Computed values

r2SCAN+rVV10 gives the Sb2Te(0001) (P-3m1)/TeO2(101) (P41212) interface a minimum distance across the interface d_min of 3.23 angstrom and a dipole potential step across the interface of -0.0691 eV.
r2SCAN+rVV10 predicts that the Cs(110) (Im-3m)/KLaO2(10-14) (R-3m) interface (remark: this method failed a lab check: work of separation) has an interface separation energy of 0.159 J/m2.
r2SCAN+rVV10 gives the Sr4As2O(101) (I4/mmm)/AgAlTe2(110) (I-42d) interface an interface separation energy of 0.797 J/m2, a minimum distance across the interface d_min of 2.40 angstrom and a dipole potential step across the interface of -1.93 eV.
r2SCAN+rVV10 with HSE06 band edges gives ThIr5(0001) (P6/mmm)/GaS(0001) (P63/mmc) (remark: this method failed a lab check: a barrier's change between two metals on one substrate) a ΦBn of 0.650 eV and a ΦBp of 1.63 eV.
r2SCAN+rVV10 gives Sn(100) on N-ended TaN(11−21) (ε-TaN structure) a work of interfacial separation per unit area of 1.47 J/m2, a metal–substrate work of adhesion Wa (not exceeding 2σ_metal) of 1.19 J/m2, a θc of 0 degrees and an interlayer distance at the interface of 2.13 angstrom.
r2SCAN+rVV10 predicts that the Ta-ended tungsten carbide-type TaN(10−12)/CuZn(110) interface has a work of interfacial separation per unit area of 3.40 J/m2, a metal–substrate work of adhesion Wa (not exceeding 2σ_metal) of 3.23 J/m2, a θc of 0 degrees and an interlayer distance at the interface of 1.78 angstrom.
r2SCAN+rVV10 gives the La2O2Se(01-11) (P-3m1)/MgGeAs2(110) (I-42d) interface an interface separation energy of 0.698 J/m2, a minimum distance across the interface d_min of 1.89 angstrom and a dipole potential step across the interface of -1.43 eV.
HSE06 with r2SCAN's spin-orbit shift gives a MoSSe/ZrSe2 van der Waals heterostructure a calculated Eg(ZrSe2) of 1.08 eV and a calculated Eg(MoSSe) of 1.94 eV.
r2SCAN+rVV10 with HSE06 band edges gives a MoS2/SnS van der Waals heterostructure a conduction band offset ΔEc (positive if lower in SnS) of -1.04 eV.
r2SCAN predicts that the ErSb/GaAs(100) contact has an interface energy per unit area of 0.451 J/m2.
r2SCAN+rVV10 with HSE06 band edges gives a BN/Bi2Te2Se van der Waals heterostructure (remark: this method failed a lab check: barrier for holes) a valence band offset ΔEv (positive if lower in BN) of 1.14 eV.
r2SCAN gives NaCl-type protactinium carbide a density ρ of 12.27 g/cc, a ΔE vs. competing phases of -52 meV/atom, a cohesive energy per atom of 7.57 eV/atom and a density of states at the Fermi energy of 0.77 per eV per atom.
r2SCAN+rVV10 predicts that the SiS2(100) (Ibam)/SrIn2P2(0001) (P63/mmc) interface has an interface separation energy of 0.315 J/m2, a minimum distance across the interface d_min of 2.81 angstrom and a dipole potential step across the interface of -0.589 eV.
r2SCAN+rVV10 gives P-3m1 HfS2(0001) on P63/mmc MoTe2(0001) an interface separation energy of 0.352 J/m2, a minimum distance across the interface d_min of 3.76 angstrom and a dipole potential step across the interface of 0.542 eV.
r2SCAN+rVV10 gives Fddd RuAl2(111) on C2/m As2Te3(001), fit 2 an interface separation energy of 1.80 J/m2, a minimum distance across the interface d_min of 2.44 angstrom and a dipole potential step across the interface of 0.0761 eV.
r2SCAN+rVV10 predicts that Fm-3m Pd(110) on Pnnm Bi2O2S(021) has a minimum distance across the interface d_min of 2.09 angstrom and a dipole potential step across the interface of 0.683 eV.
r2SCAN with HSE06 band edges gives Lu3Si5 on CdTe(001) (remark: this method failed a lab check: a barrier's change between two contacts on one III–V crystal; this method failed a lab check: a barrier's change between two nitrides or other such compounds on Si or Ge) a ΦBn of 0.285 eV and a ΦBp of 0.958 eV.
r2SCAN+rVV10 with HSE06 band edges gives GdTaO4(001) (P2/c) on a BaTiO3(010) (Amm2) substrate (remark: 4f levels left out) a valence band offset ΔEv (positive if lower in BaTiO3) of -0.717 eV and a conduction band offset ΔEc (positive if lower in BaTiO3) of 1.37 eV.
r2SCAN+rVV10 with HSE06 band edges predicts that a Ca(OH)2/Mo0.75W0.25S2 van der Waals heterostructure has a conduction band offset ΔEc (positive if lower in Mo0.75W0.25S2) of 3.08 eV.
r2SCAN+rVV10 gives the In(001) (I4/mmm)/Pd2B(010) (Pnnm) interface an interface separation energy of 2.06 J/m2, a minimum distance across the interface d_min of 2.62 angstrom and a work function of In minus that of Pd2B of -0.460 eV.
r2SCAN+rVV10 predicts that the AlB2(10-11) (P6/mmm)/TlInTe2(100) (I4/mcm) interface has a minimum distance across the interface d_min of 2.33 angstrom and a dipole potential step across the interface of -0.129 eV.
r2SCAN+rVV10 with HSE06 band edges predicts that HoMg(100) (Pm-3m)/AlGaN2(100) (Pmc21) [wurtzite (11-20)] (remark: this method failed a lab check: a barrier's change between two metals on one substrate; 4f levels left out) has a ΦBn of 2.14 eV and a ΦBp of 2.24 eV.
r2SCAN+rVV10 predicts that the Mg2GeO4(110) (Fd-3m)/Cu2O(110) (Pn-3m) interface, lattice match 2 has an interface separation energy of 1.45 J/m2, a minimum distance across the interface d_min of 1.79 angstrom and a dipole potential step across the interface of -0.320 eV.
r2SCAN+rVV10 gives the LaOCl(001) (P4/nmm)/Ba5Nb4O15(0001) (P-3m1) interface an interface separation energy of 0.270 J/m2, a minimum distance across the interface d_min of 3.24 angstrom and a dipole potential step across the interface of 0.287 eV.